At the HISS level, a (101)-oriented IrAuSn4 surface in P4/mmm (7.5 Å slab) (remark: doubtful: it includes the strain energy of another functional's geometry) shows a surface energy of 0.60 J/m². According to HSE, a (11-20)-oriented RbLi2BiCl6 surface in R-3 (13.1 Å slab) (remark: doubtful: it includes the strain energy of another functional's geometry) has a surface energy of 0.15 J/m². At the r2SCAN+SOC level, a (010)-oriented Mg2Cd3S2Se3 surface in Cm (6.3 Å slab) (remark: doubtful: it includes the strain energy of another functional's geometry) shows a surface energy of 0.49 J/m². At the HSE level, a (010)-oriented InAl2P3 surface in Cc (11.9 Å slab) shows a surface energy of 0.84 J/m². At the PET-OMat-S (machine-learned potential) level, a (110)-oriented HfTi2Zn3 surface in P4/mmm (8.9 Å slab) shows a surface energy of 1.66 J/m². According to r²SCAN, a (100)-oriented ordered Hf0.5Ti0.5N surface in C2/m (13.9 Å slab) has a surface energy of 2.84 J/m². At the mBEEF level, a (110)-oriented PuRu surface in Pm-3m (4.7 Å slab) (remark: doubtful: it includes the strain energy of another functional's geometry) shows a surface energy of 1.03 J/m². According to PET-MAD-S 1.6 (machine-learned potential), a (10-10)-oriented ScAgSn surface in P63mc (3.9 Å slab) has a surface energy of 1.27 J/m².